Computed values

WIr₂Zn [P4/mmm, tetragonal] by r²SCAN -> D(EF) with spin-orbit interaction 0.45 per eV per atom, binding energy per atom relative to free atoms (SOC included) 5.78 eV/atom
AgPt₂Te₃ [P3̄m1, trigonal] by r²SCAN -> D(EF) with spin-orbit interaction 0.18 per eV per atom
Hf₂Cu₃Ga₄ [Cmce, orthorhombic] by r²SCAN -> D(EF) with spin-orbit interaction 0.30 per eV per atom
NiIrVS₄ [Imma, orthorhombic] by r²SCAN -> D(EF) with spin-orbit interaction 0.51 per eV per atom, binding energy per atom relative to free atoms (SOC included) 4.64 eV/atom
Ta₂WAu [Cmmm, orthorhombic] by r²SCAN -> D(EF) with spin-orbit interaction 0.51 per eV per atom
Sc₁₁Ir₄In₉ [Cmmm, orthorhombic] by r²SCAN -> D(EF) with spin-orbit interaction 0.45 per eV per atom
Y₈Ir [P6̄2m, hexagonal] by r²SCAN -> D(EF) with spin-orbit interaction 1.10 per eV per atom, binding energy per atom relative to free atoms (SOC included) 4.53 eV/atom
Ba₂Pd₃AuGa₄ [P4̄m2, tetragonal] by r²SCAN -> D(EF) with spin-orbit interaction 0.52 per eV per atom
Ca₃Pt₂ [P3̄m1, trigonal] by r²SCAN -> D(EF) with spin-orbit interaction 0.38 per eV per atom, binding energy per atom relative to free atoms (SOC included) 4.13 eV/atom
CuV₂Te₄ [Pm, monoclinic] by r²SCAN -> D(EF) with spin-orbit interaction 0.43 per eV per atom
BaScAu [P4/nmm, tetragonal] by r²SCAN -> D(EF) with spin-orbit interaction 1.16 per eV per atom
Gd₂PIBr [P3m1, trigonal] by r2SCAN+rVV10 -> D(EF) with spin-orbit interaction 0.27 per eV per atom